PBE0-D4//rev-vdW-DF2 run on solid Zr(CH2tBu)(C5H5)2(Me) (CH2tBu has SMILES CC(C)(C)[CH2-]), molecular crystal, space group Pbca, 8 formula units per primitive cell (remark: the same calculation in rev-vdW-DF2 missed its lab check on differences between like compounds) finished: E_sub (no ZPE or thermal corrections) = 95.6 kJ/mol, ΔH_sub(298 K) estimated as ΔE_static − 2RT = 90.7 kJ/mol, D4 dispersion contribution to the static sublimation energy = 103.7 kJ/mol